PET-MAD-S 1.6 (machine-learned potential) predicts that monoclinic CsBr₂ (C2/m) has a lowest ω_opt(Γ) (< 0 if imaginary) of 22.42 cm-1. rev-vdW-DF2 gives In2Ga2SbN5 (R3m) a density of states within about 0.2 eV of the Fermi energy of 0.369 states/eV per atom. r²SCAN+D3(BJ) predicts that monoclinic YNbO₄ (P2/c) has a mean high-frequency relative permittivity of 4.562 and a direction-averaged n(0) of 2.136. DFT (LDA) predicts that monoclinic Ba₄PtP (P2/m) has a density of states within about 0.2 eV of the Fermi energy of 0.693 states/eV per atom.